* La₂W₃Si₄ (P2₁/c): r2SCAN energy of formation -0.34 eV per atom
* RbUSe₂F (P2₁/m): r²SCAN+rVV10 electrons per atom (filled shells, Rb 4p) 6.0, band centre from the valence band top (filled shells, Rb 4p) -10.98 eV, electrons per atom (filled shells, U 6d) 1.8, band centre from the valence band top (filled shells, U 6d) -3.28 eV, electrons per atom (filled shells, U 5f) 2.8, band centre from the valence band top (filled shells, U 5f) -0.96 eV
* Li₂Ti₂CoIrSi₂ (P-4m2): r2SCAN distance to the next valence band 0.07 eV
* Ba₃Sr₂CaS₆ (C2/m): r²SCAN+rVV10 volume 29.1 Å³ per atom